Simulation summary

DFT (r2SCAN) predicts that Li2BrCl (space group P-4m2) has a hole mass (in the ab plane) of 1.4 m_e and a hole mass (along c) of 9.8 m_e.
r²SCAN+rVV10 gives Y3BiSe2 (space group P-3m1) a permittivity at 633 nm (ε1) of 0.08 and a permittivity at 633 nm (ε2) of 7.1.